Calculated properties

Task: estimate the DFT (PBEsol) result for the manganese aluminum silicide MnAlSi (#129).
Answer: total magnetic moment per atom 0.53 μ_B/atom

Q: What does HSE06+D3(BJ) give for Hf-site Y (next to 3 S and 3 Se) in ordered HfSSe$_{0.25}$Te$_{0.75}$ (#156) (on 1 of 12 sublattice sites)?
A: The density of states within about 0.4 eV of the Fermi energy is 0.119 states/eV per atom.

Q: What does WC give for a (100) slab of BaCdAsF (#129) (film thickness 10.9 Å)?
A: The EA is 2.47 eV.

Task: estimate the HSE06 hybrid DFT result for Ir substituting for Ru (next to 3 Pt and 9 Ru) in Ru5Pt (P-62m) (1 in 30).
Answer: substitution energy E$_{sub}$ 0.07 eV

Q: What does DFT (PBEsol) give for a (001) slab of In$_2$Cu$_2$Sn intermetallic (#15) (film thickness 8.6 Å)?
A: The specific surface energy is 1.03 J m-2.

Q: What does PBEsol+DMFT give for P substituting for S (next to 3 W) in W3VS6Se2 (Imm2) (1 in 12)?
A: The largest lasting magnetic moment of any d shell in the paramagnetic regime is 0.315 Bohr magnetons and the largest instantaneous d-shell moment m$_{inst}$ is 1.809 Bohr magnetons.

Q: What does optB88-vdW give for Sn-site Pb (6-fold site) in Ir$_2$PdSn$_4$ intermetallic (#166) (on 1 of 16 sublattice sites) (remark: doubtful: it includes the strain energy of another functional's geometry)?
A: The substitution energy E$_{sub}$ is 0.44 eV.

Q: What does r²SCAN+rVV10 give for K2MnI5 (I4mm)?
A: The total magnetic moment per atom is 0.50 μ_B/atom.

Q: What does r2SCAN meta-GGA give for the (110) surface of MnIrCoAl (F-43m) (4.1 Å film) (remark: doubtful)?
A: The spin polarisation in the vicinity of the Fermi level is -35.08 %.

Q: What does HSE06 hybrid DFT give for the yttrium copper arsenide Y$_2$CuAs$_2$ (#194) (remark: doubtful: it includes the strain energy of another functional's geometry)?
A: The enthalpy of formation is -1.38 eV per atom.

Q: What does DFT (PBEsol) give for Ga substituting for Pb in PbRu2TiO6 (R3) (1 in 4)?
A: The density of states within about 0.4 eV of the Fermi energy is 0.600 states/eV per atom, the spin polarisation in the vicinity of the Fermi level is -26.39 %, the total spin moment per cell is 6.08 Bohr magnetons and the maximum spin magnetic moment on a single atom is 0.531 Bohr magnetons.

Q: What does HSE06 hybrid DFT give for O substituting for N in Nb5C4N (R-3m) (1 in 4)?
A: The density of states within about 0.4 eV of the Fermi energy is 0.297 states/eV per atom.

Q: What does HSE06 hybrid DFT give for a (100) film of NbIr2Cu (about 8 Å thick ({110} on the underlying tetragonal axes), with Zn for the outermost Cu)?
A: The computed energy band gap is 0.00 eV.

Task: estimate the DFT (PBEsol) result for a (100) slab of gold indium antimonide Au$_3$InSb$_2$ (#139) (film thickness 5.9 Å).
Answer: workfunction 4.58 eV

Q: What does r²SCAN+SOC give for NiAu$_7$ intermetallic (#225) (remark: doubtful)?
A: The density of states within about 0.4 eV of the Fermi energy is 0.475 states/eV per atom.

Task: estimate the DFT-LDA result for Au3Ag4Sn2 (C2/m) (remark: doubtful: it includes the strain energy of another functional's geometry).
Answer: enthalpy of formation -0.04 eV per atom